## Mn$_5$PdS$_8$ in F$\bar{4}$3m, No. 216
r2SCAN results
bulk modulus: 77 GPa

## AsBePSi in I2$_1$2$_1$2$_1$, No. 24
r2SCAN results
density: 3.34 g/cm³
energy above competing phases: 8 meV/atom
cohesive energy: 4.05 eV/atom

## Ca$_3$Co$_4$Ge$_4$ in I$\bar{4}$3m, No. 217
r2SCAN results
volume: 17 Å³/atom

## As$_2$Nd$_3$Se in Immm, No. 71, (010) facet
r2SCAN results
work function: 3.0 eV

## AsNiO$_3$ in P$\bar{3}$1m, No. 162
r2SCAN+U results
volume: 13 Å³/atom

## Sc$_2$Se$_2$Te in Fddd, No. 70
r2SCAN+rVV10 results
calculated band gap: 0.3 eV

## zincospiroffite (O$_8$Te$_3$Zn$_2$)
r2SCAN results
lattice thermal conductivity in its best direction at 300 K by the Boltzmann equation in r2SCAN: 2.27 W/(m K)

## Bi$_6$La$_5$Sr in C2/m, No. 12
r2SCAN+rVV10 results
density: 7.67 g/cm³
energy above competing phases: 32 meV/atom
cohesive energy: 4.42 eV/atom
states at Fermi level: 0.39 per eV per atom

## ordered Hf$_{0.5}$Zr$_{4.5}$In in Pmmm, No. 47
r2SCAN results
density: 7.50 g/cm³
energy above competing phases: 53 meV/atom
cohesive energy: 5.35 eV/atom
states at Fermi level: 1.12 per eV per atom

## CuAu-I ordered In$_{0.5}$Ga$_{0.5}$As in P$\bar{4}$m2, No. 115
Boltzmann equation in r2SCAN+rVV10 results
share of the lattice thermal conductivity that is tunnelling between modes at 300 K by the Boltzmann equation in r2SCAN: 0.00 %
ratio of the best direction's lattice thermal conductivity to the worst's at 300 K by the Boltzmann equation in r2SCAN: 1.14
lattice thermal conductivity in its worst direction at 300 K by the Boltzmann equation in r2SCAN: 19.13 W/(m K)
mean width of the phonons, as a share of their frequency, at 300 K by the Boltzmann equation in r2SCAN: 0.80 %
mean lattice thermal conductivity at 300 K by the Boltzmann equation in r2SCAN: 20.91 W/(m K)
measured: In0.5Ga0.5As (alloy, F-43m): thermal conductivity = 0.05 W/(cm K) (polycrystal, lattice part, minimum of the alloy series)

## ordered Mg$_{0.25}$Cd$_{0.25}$Zn$_{0.5}$Se in I$\bar{4}$, No. 82
a fit to the RPA's screening (on r2SCAN's bands) results
inverse range of the screening: 1.19 Å⁻¹

## CrO$_6$SbTi in P4$_2$nm, No. 102
derived from displacements and Berry phases for the dielectric response (r2SCAN+U) results
lowest polar vibration: 189 cm⁻¹

## ErITe in Pmmn, No. 59
r2SCAN+rVV10 results
volume: 37 Å³/atom

## NbRu$_2$Tb in P4/mmm, No. 123
r2SCAN results
density: 10.69 g/cm³
energy above competing phases: -54 meV/atom
states at Fermi level: 0.46 per eV per atom

## Bi$_6$NbO$_{12}$ in R$\bar{3}$, No. 148
r2SCAN results
width of the hyperbolic range of photon energy: 0.13 eV
chroma C*: 4
lightness L*: 49
redness a*: -2
yellowness b*: -4
least plasma energy over polarisations: 0.95 eV

## AgFSrTe in P4/nmm, No. 129
Boltzmann equation in r2SCAN+rVV10 results
share of the lattice thermal conductivity that is tunnelling between modes at 300 K by the Boltzmann equation in r2SCAN: 14.26 %
ratio of the best direction's lattice thermal conductivity to the worst's at 300 K by the Boltzmann equation in r2SCAN: 1.44
lattice thermal conductivity in its worst direction at 300 K by the Boltzmann equation in r2SCAN: 0.73 W/(m K)
mean width of the phonons, as a share of their frequency, at 300 K by the Boltzmann equation in r2SCAN: 7.94 %
mean lattice thermal conductivity at 300 K by the Boltzmann equation in r2SCAN: 0.95 W/(m K)